Calculated properties

Ca₄Ga₃Al₃O₁₂Te in No. 218; r2SCAN; density: 3.21 g/cc; energy above the lowest-energy combination of other phases: 15 meV/atom; crystal binding energy relative to isolated atoms: 5.58 eV atom⁻¹
PtI₂ (platinum(II) iodide) in No. 58; r2SCAN+D4; density: 6.94 g/cc; energy above the lowest-energy combination of other phases: 44 meV/atom; vs experimental value: PtI2 (P21/c): density 7.65 g/cm³
Hg₃Sb₂O₆ in No. 162; r2SCAN+rVV10; density: 6.34 g/cc; crystal binding energy relative to isolated atoms: 3.31 eV atom⁻¹
barium beryllium titanium oxide BaBeTiO₄ in No. 143; r2SCAN; density: 4.40 g/cc; energy above the lowest-energy combination of other phases: 118 meV/atom; crystal binding energy relative to isolated atoms: 6.29 eV atom⁻¹
BaMn₂Bi₂ intermetallic in No. 164; r2SCAN; density: 6.85 g/cc; energy above the lowest-energy combination of other phases: 49 meV/atom; crystal binding energy relative to isolated atoms: 3.11 eV atom⁻¹
B₄N₄H₃F₃ in No. 146; r2SCAN+rVV10; density: 2.13 g/cc; energy above the lowest-energy combination of other phases: 127 meV/atom; crystal binding energy relative to isolated atoms: 5.41 eV atom⁻¹
PbNbS2 in P-6m2; r2SCAN; density: 6.85 g/cc; energy above the lowest-energy combination of other phases: -20 meV/atom; crystal binding energy relative to isolated atoms: 4.84 eV atom⁻¹; total DOS at the Fermi energy: 0.32 per eV per atom
Sr7W4O19 in C2; r2SCAN; density: 6.91 g/cc; energy above the lowest-energy combination of other phases: -7 meV/atom; crystal binding energy relative to isolated atoms: 6.23 eV atom⁻¹